DFT results

r2SCAN meta-GGA predicts that an In atom (bonded to 5 O and 1 H; to 5 O without the defect; 2.12 Å from the defect) at interstitial H (charge -1; as H on metal; nearest metals In at 1.9 Å, In at 2.1 Å, Ga at 3.1 Å, Zn at 3.3 Å and Zn at 3.5 Å) in underdense amorphous InGaZnO4 of density 5.24 g/cm³ (remark: such values missed their lab check, which had only other elements; a learned potential made the glass; usually not the lowest form at this charge) has a ¹¹⁵In NMR quadrupolar coupling parameter C_Q of -119 MHz and an EFG asymmetry parameter η of 0.88.